r²SCAN molecular dynamics gives one impact of a neutral 5 eV F atom on (2×1)-reconstructed silicon (100) surface with one bromine atom bonded to each dimer atom (incident along the normal, aimed at a point 0.1 Å from the highest Si atom, on a line that passes 0.77 Å from Br 2.1 Å above the top and 0.10 Å from Si at the top, slab at 0 K, depths below the host's highest atom, negative above it) (remark: one trajectory, not a mean) a depth coordinate of the projectile at time 1.2 fs of -5.41 Å, a depth coordinate of the projectile at time 9.7 fs of -4.78 Å, a depth coordinate of the projectile at time 18 fs of -4.15 Å, a depth coordinate of the projectile at time 26.5 fs of -3.53 Å, a depth coordinate of the projectile at time 31.2 fs of -3.28 Å and a depth coordinate of the projectile at time 40.4 fs of -3.19 Å.
r²SCAN molecular dynamics predicts that one impact of a neutral 5 eV H atom on chlorine-terminated Si0.5Ge0.5 (100) in the 2×1 reconstruction with singly capped dimer atoms (incident along the normal, on a line that passes 0.53 Å from Cl 2.0 Å above the top and 1.22 Å from Ge at the top, slab at 0 K, depths below the host's highest atom, negative above it) (remark: one trajectory, not a mean) has a depth coordinate of the projectile at time 11.4 fs of -2.91 Å, a depth coordinate of the projectile at time 13.5 fs of -3.03 Å, a depth coordinate of the projectile at time 17.7 fs of -3.32 Å, a depth coordinate of the projectile at time 19.8 fs of -3.50 Å, a depth coordinate of the projectile at time 21.9 fs of -3.70 Å and a depth coordinate of the projectile at time 26.1 fs of -4.11 Å.
r²SCAN molecular dynamics gives one impact of a neutral 25 eV Ar atom on rearranged form of amorphous Al2O3 with F (incident along the normal, on a line that passes 1.32 Å from F 0.7 Å above the top and 1.45 Å from Al 0.5 Å below the top, slab at 0 K, depths below the host's highest atom, negative above it) (remark: one trajectory, not a mean; a learned potential made the glass) a depth coordinate of the projectile at time 37 fs of -0.26 Å, a depth coordinate of the projectile at time 42.1 fs of -0.02 Å, a depth coordinate of the projectile at time 72.7 fs of 0.44 Å, a depth coordinate of the projectile at time 108.1 fs of -0.23 Å, a depth coordinate of the projectile at time 122.8 fs of -0.72 Å and a depth coordinate of the projectile at time 153.3 fs of -1.85 Å.
r²SCAN molecular dynamics gives one impact of a neutral 25 eV Ar atom on initially bare TiN(100), after 2.8 exchanges per nm² of N for 3 Cl (incident along the normal, aimed at a point 0.1 Å from the highest Ti atom, on a line that passes 0.10 Å from Ti at the top and 0.09 Å from N 1.9 Å below the top, slab at 0 K, depths below the host's highest atom, negative above it) (remark: one trajectory, not a mean) a depth coordinate of the projectile at time 48.5 fs of -1.71 Å, a depth coordinate of the projectile at time 64.8 fs of -2.33 Å, a depth coordinate of the projectile at time 81.5 fs of -2.99 Å, a depth coordinate of the projectile at time 98.2 fs of -3.65 Å, a depth coordinate of the projectile at time 115.1 fs of -4.31 Å and a depth coordinate of the projectile at time 131.9 fs of -4.97 Å.
r²SCAN molecular dynamics predicts that one impact of a neutral 35 eV Ar atom on GaN(0001), with three Cl for every four top Ga atoms (incident along the normal, aimed at a point 0.1 Å from the middle of the widest gap between the top atoms, on a line that passes 0.89 Å from Ga 0.1 Å below the top and 0.96 Å from N 0.7 Å below the top, slab at 0 K, depths below the host's highest atom, negative above it) (remark: one trajectory, not a mean) has a depth coordinate of the projectile at time 33.3 fs of -0.91 Å, a depth coordinate of the projectile at time 65 fs of -0.81 Å, a depth coordinate of the projectile at time 123.8 fs of -2.45 Å, a depth coordinate of the projectile at time 181.5 fs of -4.27 Å and a depth coordinate of the projectile at time 219.3 fs of -5.55 Å.
r²SCAN molecular dynamics predicts that one impact of a neutral 25 eV He atom on clean W(100) surface (incident along the normal, on a line that passes 0.55 Å from W at the top and 1.49 Å from W 1.5 Å below the top, slab at 0 K, depths below the host's highest atom, negative above it) (remark: one trajectory, not a mean) has a depth coordinate of the projectile at time 0.4 fs of -3.47 Å, a depth coordinate of the projectile at time 2.2 fs of -2.82 Å, a depth coordinate of the projectile at time 4.1 fs of -2.17 Å, a depth coordinate of the projectile at time 6 fs of -1.52 Å, a depth coordinate of the projectile at time 8.5 fs of -0.83 Å and a depth coordinate of the projectile at time 11.1 fs of -0.86 Å.
r²SCAN molecular dynamics gives one impact of a neutral 25 eV Ar atom on single WSe2 sheet (incident along the normal, aimed at a point 0.1 Å from the middle of the widest gap between the top atoms, on a line that passes 1.81 Å from Se at the top and 1.94 Å from Se at the top, slab at 0 K, depths below the host's highest atom, negative above it) (remark: one trajectory, not a mean) a depth coordinate of the projectile at time 1.2 fs of -3.42 Å, a depth coordinate of the projectile at time 7.1 fs of -2.77 Å, a depth coordinate of the projectile at time 13.1 fs of -2.12 Å, a depth coordinate of the projectile at time 19.2 fs of -1.48 Å, a depth coordinate of the projectile at time 26.1 fs of -0.84 Å and a depth coordinate of the projectile at time 27.7 fs of -0.71 Å.
r²SCAN molecular dynamics gives one impact of a neutral 5 eV Cl atom on free monolayer of h-BN (incident along the normal, on a line that passes 0.71 Å from B at the top and 0.73 Å from N at the top, slab at 0 K, depths below the host's highest atom, negative above it) (remark: one trajectory, not a mean) a depth coordinate of the projectile at time 165.9 fs of -2.66 Å.